Calculated properties

The band of the rock of CH3 bonded to N (the 2nd highest in wavenumber of 4 such; 2 modes per cell) at the reacting site before the step O-H* + O-SiMe2(NMe2)* → (O)2SiMe2* + HNMe2 (earlier: SiMe2(NMe2)2 binds at O-H and loses NMe2 as HNMe2) on amorphous SiO2 surface model (OH coverage = 4.1 nm⁻²) (1.5 nm² supercell) was studied in r2SCAN+rVV10 (remark: one small patch, and a learned potential made the glass), where its relative contribution of the named vibration to the band equals 56 %.